formula	method	remark	result
melt-quenched amorphous N50Ta36Si14	r2SCAN	a learned potential made the glass; this method failed its lab check	overall thermal conductivity λ at 300 K 1.50 W/(m K); 300 K electronic heat conductivity λe 1.01 W/(m K); κ_lat at T = 300 K 0.49 W/(m K)
melt-quenched amorphous Si0.76B0.24O0.75N0.75	r²SCAN+rVV10	a learned potential made the glass	vibrational specific heat (harmonic, T = 100 K) 0.208 J g⁻¹ K⁻¹; vibrational specific heat (harmonic, T = 150 K) 0.363 J g⁻¹ K⁻¹; vibrational specific heat (harmonic, T = 200 K) 0.503 J g⁻¹ K⁻¹; vibrational specific heat (harmonic, T = 250 K) 0.627 J g⁻¹ K⁻¹; vibrational specific heat (harmonic, T = 300 K) 0.733 J g⁻¹ K⁻¹; vibrational specific heat (harmonic, T = 400 K) 0.898 J g⁻¹ K⁻¹